Simulation summary

Task: estimate the DFT (LDA) result for a sheet of SnSTe (remark: doubtful).
Answer: E_vac − EF 5.7 eV

Q: What does LAK give for a sheet of SnSiCS (two monolayers in the same orientation, tin above sulfur) (remark: doubtful)?
A: The E_vac − EF is 3.3 eV.

Q: What does DFT (LDA) give for a sheet of zirconium monochloride (ZrCl) (2L, θ = 180°, Cl atop Cl)?
A: The E_vac − EF is 4.1 eV.

Task: estimate the PBE+D3(BJ) result for a sheet of GeSSe (two monolayers in the same orientation, selenium above germanium) (remark: doubtful).
Answer: E_vac − EF 5.9 eV

Task: estimate the rev-vdW-DF2 result for a sheet of tantalum disulfide (TaS2) (bilayer, 180° twist, S above a hollow site).
Answer: E_vac − EF 6.2 eV

Q: What does PBE+D3(BJ) give for a sheet of ZnAl2S4 (two layers, parallel, S over Al) (remark: doubtful)?
A: The E_vac − EF is 3.2 eV.

Task: estimate the PBE+D3(BJ) result for a sheet of NbNI (two monolayers in the same orientation, iodine above niobium).
Answer: E_vac − EF 3.6 eV

Task: estimate the DFT (LDA) result for a sheet of VS2 (two layers, parallel, S over a hollow) (remark: doubtful).
Answer: E_vac − EF 6.3 eV

Q: What does DFT-PBE give for a sheet of niobium disulfide (NbS2) (2L, θ = 180°, S atop S)?
A: The E_vac − EF is 5.5 eV.

Task: estimate the DFT-PBE result for a sheet of vanadium ditelluride (VTe2) (bilayer, parallel stacking, Te above a hollow site).
Answer: E_vac − EF 4.8 eV

Task: estimate the DFT (LDA) result for a sheet of GeBi2SeTe3 (two monolayers in the same orientation, selenium above tellurium) (remark: doubtful).
Answer: E_vac − EF 4.4 eV

Task: estimate the DFT-PBEsol result for a sheet of tantalum diselenide (TaSe2).
Answer: E_vac − EF 5.4 eV

Task: estimate the DFT-PBEsol result for a sheet of HfSTe.
Answer: E_vac − EF 4.9 eV

Task: estimate the rev-vdW-DF2 result for a sheet of GeSb2S4 (parallel bilayer, S-on-S stacking) (remark: doubtful).
Answer: E_vac − EF 5.0 eV

Q: What does rev-vdW-DF2 give for a sheet of boron antimonide (BSb) (2L, θ = 180°, Sb atop Sb) (remark: doubtful)?
A: The E_vac − EF is 4.5 eV.

Q: What does DFT (LDA) give for a sheet of HfSeTe (two monolayers in the same orientation, tellurium above hafnium) (remark: doubtful)?
A: The E_vac − EF is 5.2 eV.